At the PET-MAD-S 1.6 (machine-learned potential) level, LiSc in Pm-3m shows a bulk modulus K of 55 GPa. At the PET-OMat-S (machine-learned potential) level, Ru7Co in Pmmm shows a VRH shear modulus G of 160.5 GPa and a VRH-averaged elastic modulus E of 402.0 GPa. At the GGA-PBE level, an ultrathin sheet of HfSnSeS₃ (in-plane uniaxial ε = -1.6%, ⊥ shortest lattice translation) (remark: doubtful: the gap is so narrow that the bands may be inverted) shows an average electron effective mass of 0.32 m₀. At the r²SCAN level, Pb₂HfRuO₆ in I4/m (+2.4% biaxial strain parallel to (110)) shows a net magnetic moment μ of 0.2 μ_B/atom. At the MS2 level, Co2CTe in Pmn21 shows a density of states within about 0.2 eV of the Fermi energy of 0.646 states/eV per atom. At the LDA level, ScAlBN₃ in P3m1 shows a volume per atom of 10 Å3/atom. According to LDA, PbSn in P2/c has a volume per atom of 29 Å3/atom. At the GGA-PBE level, ordered Ge₀.₂₅Si₀.₇₅ in Fmm2 (-2% biaxial strain parallel to (100)) shows a first-shell Ge bond distance (max.) of 2.427 angstrom and a strain component in the direction normal to (100) of 1.040 %.